Simulation summary

Compound, System, Theory, Remark, Stable charge with the Fermi level at the VBM of 4H-SiC [e], Stable charge with the Fermi level at the CBM of 4H-SiC [e]
Al on Si's site near the interface of SiO2 on the polar faces of 4H-SiC, "5.9 Å into the 4H-SiC from interface 1, the Si face, (0001), of 4H-SiC against SiO2", DFT-r2SCAN, one site in one model; shallow levels aren't counted, 0.00, -1